HSE gives Cs2HgSnS4 [C2/c, no. 15] a calculated smallest direct gap of 2.33 eV. HSE predicts that Mg2AlO2(BO3) [Pbam] has a calculated smallest direct gap of 7.30 eV. HSE gives Cs2InAlO4 [C2221] a calculated smallest direct gap of 4.48 eV, a calculated band-gap energy (incl. SOC) of 4.48 eV, a density of 5.07 g cm⁻³ and a formation energy ΔE_cp relative to the most competing phases of 27 meV atom⁻¹. r²SCAN predicts that TaVO5 [Pnma, no. 62] has a calculated smallest direct gap of 2.97 eV. HSE predicts that Ba3Hf2O7 [I4/mmm, no. 139] has a calculated smallest direct gap of 5.30 eV. HSE predicts that Cu2BeSiSe2S2 [C2, no. 5] has a calculated smallest direct gap of 2.79 eV, a calculated band-gap energy (incl. SOC) of 2.77 eV and a formation energy ΔE_cp relative to the most competing phases of 13 meV atom⁻¹. HSE predicts that BaSrPt2O6 [Pmmn, no. 59] has a calculated smallest direct gap of 2.64 eV. HSE predicts that MgAlSbTe [Pca21, no. 29] has a calculated smallest direct gap of 2.60 eV and a calculated band-gap energy (incl. SOC) of 2.21 eV. HSE gives Sr2HgO3 [R-3m, no. 166] a calculated smallest direct gap of 3.81 eV and a calculated band-gap energy (incl. SOC) of 3.61 eV. HSE gives Na2W3S4 [R-3] a calculated smallest direct gap of 2.37 eV and a calculated band-gap energy (incl. SOC) of 2.18 eV. r2SCAN+rVV10 predicts that Cs2SnGeS4 [P-1, no. 2] has a calculated smallest direct gap of 2.83 eV. HSE gives Sr10O(AsO4)6 [P-6, no. 174] a calculated smallest direct gap of 3.62 eV, a density of 4.34 g cm⁻³ and a formation energy ΔE_cp relative to the most competing phases of -4 meV atom⁻¹.